When LaLuSe3 in Cmcm is calculated with an optimally tuned hybrid (PBE-based), the tuned SR EXX fraction is 32.4 % and the second central moment of the Wannier function used in the tuning procedure is 2.86 Å².
We ran an optimally tuned hybrid (PBE-based) on chalcopyrite CuAlSe2 in I-42d and found that its tuned SR EXX fraction is 27.4 % and its second central moment of the Wannier function used in the tuning procedure is 3.28 Å².
We ran an optimally tuned hybrid (PBE-based) on AgRhP₂Se₆ in P-31c, No. 163 and found that its tuned SR EXX fraction is 28.6 % and its second central moment of the Wannier function used in the tuning procedure is 2.59 Å².
When Ca₃Ta₂O₈ in P1, No. 1 is calculated with an optimally tuned hybrid (PBE-based), the tuned SR EXX fraction is 27.2 % and the second central moment of the Wannier function used in the tuning procedure is 1.13 Å².
When Hf₂TiN₄ in Imma, No. 74 is calculated with an optimally tuned hybrid (PBE-based), the tuned SR EXX fraction is 15.0 % and the second central moment of the Wannier function used in the tuning procedure is 1.93 Å².
We ran an optimally tuned hybrid (PBE-based) on Hg₃(AsO₄)I in R3, No. 146 and found that its tuned SR EXX fraction is 29.7 % and its second central moment of the Wannier function used in the tuning procedure is 2.75 Å².
When tausonite (SrTiO₃) is calculated with an optimally tuned hybrid (PBE-based), the tuned SR EXX fraction is 22.2 % and the second central moment of the Wannier function used in the tuning procedure is 1.23 Å².
When K₅Th₂F₁₃ in Cmc2₁, No. 36 is calculated with an optimally tuned hybrid (PBE-based), the tuned SR EXX fraction is 48.0 % and the second central moment of the Wannier function used in the tuning procedure is 0.70 Å².
We ran an optimally tuned hybrid (PBE-based) on CdS₂O₇ in P2₁, No. 4 and found that its tuned SR EXX fraction is 36.0 % and its second central moment of the Wannier function used in the tuning procedure is 0.89 Å².
When Li₄GeO₄ in Cmcm, No. 63 is calculated with an optimally tuned hybrid (PBE-based), the tuned SR EXX fraction is 32.7 % and the second central moment of the Wannier function used in the tuning procedure is 0.90 Å².
When ordered CaSe₀.₂₅S₀.₇₅ in Cmmm, No. 65 is calculated with an optimally tuned hybrid (PBE-based), the tuned SR EXX fraction is 36.8 % and the second central moment of the Wannier function used in the tuning procedure is 2.10 Å².